formula  symmetry  case  theory  remark  mean density of states in a window of roughly ±0.4 eV centred on E_F [states/eV per atom]
ordered Ga₀.₆Al₀.₄As  C2/m  -  hybrid DFT (HSE06)  -  0.381
TiZr₃Hf₃N₇  I4mm  C incorporated on the N sublattice (C_N) (site 5 of 7), 7.14% C  optB88-vdW  -  0.337
BiIn₂Mg  P4/mmm  -  HSE12s  doubtful  0.395
Ga₃AuCa₄  Pmm2  -  DFT (r2SCAN)  -  0.614
Ga₅ZnSc  P4/mmm  neutral Ga interstitial (Gaᵢ), 28-atom cell  DFT (LDA)  -  0.370
orthorhombic TiNiSi  Pnma  neutral Si vacancy, 24-atom cell  WC  -  0.697
AlAg₅  P4/mmm  neutral Al vacancy defect (v_Al), 24-atom cell  hybrid DFT (HSE06)  doubtful  0.269
Au5Cu  P-62m  neutral O interstitial, 36-atom cell  N12  doubtful  0.326
BiTi₃  C2  -  DFT (r2SCAN)  -  0.977
A15 Nb3Al  Pm-3n  Au substituting for Al, 1 in 8  DFT (r2SCAN)  -  1.133
MoTaSe₂Te₂  P3m1  neutral Mo vacancy defect (v_Mo) (next to 6 Te), 36-atom cell  DFT-PBEsol  -  0.649
Ta₂HfV₂C₅  R3m  N incorporated on the C sublattice (N_C) (next to 3 Hf and 3 Ta), 1 in 20  r2SCAN+SOC  -  0.377
TaWSe3Te  P-6m2  -  DFT (LDA)  -  0.431
PtSnS₂Te₂  Imm2  Bi incorporated on the Te sublattice (Bi_Te) (next to 2 Pt and 1 Sn), 1 in 8  DFT-PBEsol  -  0.305
Pt₃HfS₂Se₆  Cm  -  rVV10  doubtful: it relaxed to a cell whose proportions differ from the given one's by over 8%  0.190
SrAl  Cmcm  Cd substituting for Al (4-fold site), 1 in 16  SCAN+rVV10  -  0.676